When Sr6SeS5 (space group C2/m) is calculated with HSE06, the theoretical smallest direct gap is 3.79 eV and the theoretical energy gap including spin-orbit interaction is 3.29 eV.
When rhombohedral NiAlSi (space group R-3m) is calculated with r²SCAN, the reflectance trough wavelength is 580 nm and the reflectance at the local minimum of the reflection spectrum is 33 %.
We ran r²SCAN on orthorhombic ErMoC$_{2}$ (space group Pnma) and found that its 5d-projected electron count per Er site in the occupied bands is 2.1, its 4d-projected electron count per Mo site in the occupied bands is 4.8, its 2p-projected electron count per C site in the occupied bands is 3.2 and its carbon 2p band centre (filled states only, Fermi level at zero) is -3.45 eV.
We ran r²SCAN on orthorhombic AcO(NO$_{3}$) (space group Pmmn) and found that its energy above hull (E$_{hull}$) is 0.0 meV per atom, its cohesion energy is 5.09 eV per atom, its density is 6.05 g/cc and its SOC-corrected formation energy is -1.803 eV per atom.